## short-circuited Ru/wz-Al₀.₆₇Sc₀.₃₃N/Ru heterostructure with all layers (0001)-oriented, 6 cation planes thick, ordered alloy with zigzag chains of the rarer cation, hcp Ru strained to fit the film, abrupt single-domain model, planes counted from the interface that the polarization points away from
r²SCAN+rVV10 results
remark: not checked against measurements
out-of-plane polar cation-anion offset in cation plane 1: 0.51 Å
out-of-plane polar cation-anion offset in cation plane 2: 0.51 Å
out-of-plane polar cation-anion offset in cation plane 3: 0.52 Å
out-of-plane polar cation-anion offset in cation plane 4: 0.52 Å
out-of-plane polar cation-anion offset in cation plane 5: 0.51 Å
out-of-plane polar cation-anion offset in cation plane 6: 0.56 Å